DFT results

Bi₂OSe₂ (space group P4/nmm, no. 129), scheme: MBD-FI, parts: layers | HSE06+TS (on r2SCAN+rVV10's structures) | exfoliation energy in HSE06+TS: 32.8 meV/Å²
lead cyanamide (space group Pnma, no. 62), scheme: MBD-FI, parts: layers | HSE06+TS (on r2SCAN+rVV10's structures) | exfoliation energy in HSE06+TS: 22.2 meV/Å²
4H-niobium diselenide, scheme: MBD-FI, parts: layers | HSE06+TS (on r2SCAN+rVV10's structures) | exfoliation energy in HSE06+TS: 32.3 meV/Å²
V₃O₈H (space group P2₁/m, no. 11), scheme: MBD-FI, parts: layers | HSE06+TS (on r2SCAN+rVV10's structures) | exfoliation energy in HSE06+TS: 33.33 meV/Å²
PtTe (space group R-3m), scheme: MBD-FI, parts: layers | HSE06+TS (on r2SCAN+D4's structures) | exfoliation energy in HSE06+TS: 52.1 meV/Å²
Si₂Se (space group Cmcm, no. 63), scheme: MBD-FI, parts: layers | HSE06+TS | exfoliation energy in HSE06+TS: 16.7 meV/Å²
MoMnTeO₆ (space group P2₁2₁2, no. 18), scheme: MBD-FI, parts: layers | HSE06+TS (on r2SCAN+U+rVV10's structures) | exfoliation energy in HSE06+TS: 32.6 meV/Å²
Cu3Mg(OH)6Cl2 (space group P-3m1), scheme: MBD-FI, parts: layers | HSE06+TS (on r2SCAN+U+rVV10's structures) | exfoliation energy in HSE06+TS: 45.4 meV/Å²